DFT results

crystal & case & method & remark & lowest-formation-energy charge state with the Fermi level at the valence band edge of amorphous InGaZnO$_{4}$ [e] & stable charge q with the Fermi energy at the amorphous InGaZnO$_{4}$ conduction-band edge [e] \\
\hline
O-deficient site (V_O) with added N close to the a-SiO$_{2}$/a-InGaZnO$_{4}$ interface & 0.8 Å into the amorphous InGaZnO4 from interface 1 & HISS & one site in one model; shallow levels aren't counted; the passivant doesn't stay bonded at the defect; includes a wider rearrangement of the stack; its depth differs with its charge & 4 & -1 \\
an O vacancy with added SH near the interface of amorphous Al2O3 on amorphous InGaZnO4 & 0.6 Å into the amorphous Al2O3 from interface 1 & HISS & one site in one model; shallow levels aren't counted; the passivant doesn't stay bonded at the defect; includes a wider rearrangement of the stack & 4 & 1 \\